DFT results

[GW (G₀W₀@r²SCAN)] rhombohedral Ag2 Nb1 O6 Ta1 (space group R3, No. 146): calculated minimum direct energy gap = 3.498 eV